Simulation summary

We ran PBEsol on a neutral Pd antisite on the Sb site (site 2 of 2) in Pd$_{12}$GaSb$_{3}$ in P4/mmm (32-atom cell, from the pure elements) and found that its defect formation enthalpy ΔH$_{f}$ is 1.21 eV.